First-principles data

crystal & symmetry & system & theory & remark & result \\
\hline
tetragonal CaNRhSi & P4/nmm, tetragonal & - & HLE17 & - & density of states within about 0.4 eV of the Fermi level 0.168 states/eV per atom \\
tetragonal CaHMnSb & P4/nmm, tetragonal & - & LDA & not the ground state & density of states within about 0.4 eV of the Fermi level 0.467 states/eV per atom; spin polarisation near the Fermi level -17.29 %; largest spin moment on one atom 2.032 μB \\
orthorhombic Ge$_{4}$Ta$_{2}$TiV$_{4}$Zr & Pmm2, orthorhombic & superlattice, 1/1 stacking & LDA & - & density of states within about 0.4 eV of the Fermi level 0.533 states/eV per atom \\
tetragonal AsIrLaRuSi & P4mm, tetragonal & superlattice, 2/2 stacking & HSE12s+SOC & - & density of states within about 0.4 eV of the Fermi level 0.338 states/eV per atom \\
orthorhombic InPbTi$_{4}$ & Amm2, orthorhombic & superlattice, 1/1 stacking & LAK & - & density of states within about 0.4 eV of the Fermi level 0.959 states/eV per atom \\
YGaGe & P2/m & 1 + 1 superlattice & r2SCAN & - & density of states within about 0.4 eV of the Fermi level 0.331 states/eV per atom \\
BaZn2Bi2 & I4/mmm & - & r2SCAN & - & density of states within about 0.4 eV of the Fermi level 0.246 states/eV per atom \\
Hf2ZrTaW4Si4 & Aem2 & 2 + 2 superlattice & HSE06 & - & density of states within about 0.4 eV of the Fermi level 0.506 states/eV per atom \\